We ran PET-OMat-S (machine-learned potential) on HfMoN2 (P-3m1, no. 164) (P-3m1 ordering, 25% unlike pairs) and found that its mean atomic volume is 11.0 A^3/atom.

We ran PBEsol on TaZrCN (R3m) (on the lattice of TaNbCN) and found that its average nearest-neighbor distance ⟨d_NN⟩ is 2.187 Å and its average of the 6 shortest interatomic distances from the Zr site is 2.249 Å.